First-principles data

YAgO2 (C2/m); r²SCAN; electron effective mass: 0.61 m₀
Br1 Cl3 Hg1 K2 (Cm, No. 8); r²SCAN; electron effective mass: 0.49 m₀